When an O atom (bonded to 1 In, 2 Ga and 1 Zn; 3.96 Å from the defect) at interstitial H (charge -1; as a hydroxyl; nearest metals In at 2.5 Å, Ga at 2.6 Å, In at 2.8 Å, In at 2.8 Å and Zn at 2.9 Å) in amorphous InGaZnO4 of low density (5.53 g/cm³) is calculated with HSE06 on r2SCAN geometries (remark: such values missed their lab check; a learned potential made the glass; it may ionize in a larger cell; metals trap two of the electrons, and in HSE06 such forms are almost never as stable as charge +1), the ¹⁷O quadrupolar coupling constant C_Q is 1.43 MHz.